We ran PBEsol on HSE06 geometries on substitutional As paired with substitutional Pt (As_Si–Pt_Si) in elemental silicon (charge 0, spin 1/2, about Cs symmetry, nucleus: Si with 4 Si at 2.35 to 2.39 Å, 3.79 Å from the atom with the most spin, mean of 2 alike) (remark: the isotropic part lacks core polarization) and found that its isotropic ²⁹Si hyperfine coupling a is -16.6 MHz and its axial ²⁹Si hyperfine coupling b (A∥ = a + 2b) is -2.37 MHz.